When LaS2 [Pnma] is calculated with DFT-r2SCAN, the mean Bader charge on lanthanum atoms is 1.92 e and the mean Bader charge on sulfur atoms is -0.96 e.

We ran DFT-r2SCAN on Hf1 La1 Rh2 [Cmcm] and found that its mean Bader charge on lanthanum atoms is 1.25 e, its mean Bader charge on hafnium atoms is 1.66 e and its mean Bader charge on rhodium atoms is -1.45 e.